Computed values

| Formula | Case | Functional | Remark | Result |
|---|---|---|---|---|
| InGaZnO$_4$ in the amorphous phase | O atom (bonded to 2 In, 1 Ga and 1 Zn; 3.22 Å from the defect) at interstitial H (charge -1; as H on metal; nearest metals Zn at 1.6 Å, Ga at 1.8 Å, Ga at 2.7 Å, In at 3.1 Å and Ga at 3.3 Å) | HSE06 on r2SCAN geometries | such values missed their lab check; a learned potential made the glass; usually not the lowest form at this charge; the sign means little, as η is near 1 | ¹⁷O quadrupolar coupling constant C_Q -3.05 MHz |
| amorphous In-Ga-Zn oxide (In:Ga:Zn = 1:1:2) | O atom (bonded to 2 In and 1 Ga at 1.92 to 2.17 Å), defect-free, quenched sample 2 | HSE06 on r2SCAN geometries | such values missed their lab check; a learned potential made the glass; the sign means little, as η is near 1 | ¹⁷O quadrupolar coupling constant C_Q 3.81 MHz |
| a-InGaZnO (In:Ga:Zn = 4:2:3) | O atom (bonded to 2 In, 1 Ga and 1 Zn at 1.92 to 2.38 Å), pristine, quenched model 6 | DFT (r2SCAN) | such values missed their lab check; a learned potential made the glass | ¹⁷O quadrupolar coupling constant C_Q 4.30 MHz; quadrupolar asymmetry parameter η$_Q$ 0.15 |
| a-InGaZnO (In:Ga:Zn = 1:1:4) | O atom (neighbours Ga at 1.84 Å (which has 3 O), Zn at 1.96 Å (4 O), In at 2.07 Å (6 O); 3.0 Å from the defect) at an O vacancy (charge 0; the missing O was bonded to 1 Ga and 2 Zn; nearest metals Zn at 1.5 Å, Ga at 1.6 Å, Zn at 1.8 Å, Zn at 3.4 Å and In at 3.6 Å) | DFT (r2SCAN) | such values missed their lab check; a learned potential made the glass | ¹⁷O quadrupolar coupling constant C_Q 5.45 MHz; quadrupolar asymmetry parameter η$_Q$ 0.50 |
| a-InGaZnO (In:Ga:Zn = 3:1:2) | O atom (bonded to 2 In and 2 Zn; 3.35 Å from the defect) at interstitial H (charge +1; as a hydroxyl; nearest metals Zn at 2.3 Å, Ga at 2.4 Å, Zn at 2.7 Å, In at 2.8 Å and Ga at 2.9 Å) | DFT (r2SCAN) | such values missed their lab check; a learned potential made the glass | ¹⁷O quadrupolar coupling constant C_Q -2.61 MHz; quadrupolar asymmetry parameter η$_Q$ 0.14 |
| In$_2$O$_3$ in the amorphous phase | O atom (bonded to 4 In at 2.11 to 2.36 Å), pristine, quenched model 4 | HSE06 on r2SCAN geometries | such values missed their lab check; a learned potential made the glass | ¹⁷O quadrupolar coupling constant C_Q -1.97 MHz |
| amorphous In-Zn mixed oxide with a molar In-to-Zn ratio of 5:1 | O atom (bonded to 3 In and 1 Zn; 2.80 Å from the defect) at an O vacancy holding two H (charge 0; as two H on metals; the missing O was bonded to 3 In; nearest metals In at 2.0 Å, In at 2.1 Å, In at 2.3 Å, In at 2.8 Å and In at 3.3 Å) | LAK on r2SCAN geometries | such values missed their lab check; a learned potential made the glass; the sign means little, as η is near 1 | ¹⁷O quadrupolar coupling constant C_Q 2.86 MHz |
| amorphous In-Zn mixed oxide with a molar In-to-Zn ratio of 1:3 | O atom (bonded to 1 In and 3 Zn; 3.51 Å from the defect) at interstitial H (charge +1; as a hydroxyl; nearest metals Zn at 2.5 Å, Zn at 2.5 Å, Zn at 2.5 Å, Zn at 2.6 Å and Zn at 2.7 Å) | DFT (r2SCAN) | such values missed their lab check; a learned potential made the glass; the sign means little, as η is near 1 | ¹⁷O quadrupolar coupling constant C_Q -1.65 MHz; quadrupolar asymmetry parameter η$_Q$ 0.99 |
| amorphous In-Ga mixed oxide with a molar In-to-Ga ratio of 1:1 | O atom (bonded to 2 In and 1 Ga; 3.69 Å from the defect) at an O vacancy (charge +2; the missing O was bonded to 1 In and 2 Ga; nearest metals Ga at 2.3 Å, Ga at 2.3 Å, Ga at 2.6 Å, Ga at 2.8 Å and In at 3.1 Å) | DFT (r2SCAN) | such values missed their lab check; a learned potential made the glass | ¹⁷O quadrupolar coupling constant C_Q 4.21 MHz; quadrupolar asymmetry parameter η$_Q$ 0.25 |
| amorphous In-Ga oxide (In:Ga = 3:1) | O atom (bonded to 2 In and 1 Ga; to 3 In and 1 Ga without the defect; 2.84 Å from the defect) at interstitial H (charge +1; as a hydroxyl; nearest metals In at 2.7 Å, In at 2.8 Å, In at 2.8 Å, In at 3.0 Å and In at 3.0 Å) | HSE06 on r2SCAN geometries | such values missed their lab check; a learned potential made the glass; includes a lasting rearrangement of the glass | ¹⁷O quadrupolar coupling constant C_Q 5.19 MHz |
| a-InGaZnO (In:Ga:Zn = 2:2:1) | O atom (bonded to 2 In and 1 Ga at 1.87 to 2.17 Å), pristine, quenched model 7 | LAK on r2SCAN geometries | such values missed their lab check; a learned potential made the glass | ¹⁷O quadrupolar coupling constant C_Q 5.09 MHz |